Within rev-vdW-DF2, the reaction Cu(hfac)* → Cu* + hfac* on Al/Cu-terminated η2-CuAl(001) (axes b < c < a) (hfac: hexafluoroacetylacetonate) is found to have a stretched Cu-O bond length in the TS geometry (bond breaking) of 3.54 Å, a magnitude of the TS imaginary frequency with the slab atoms held fixed of 47 cm-1, a net Bader charge of the adsorbate at the transition state of -2.72 e and a change in forward activation energy on including zero-point energy of -0.02 eV.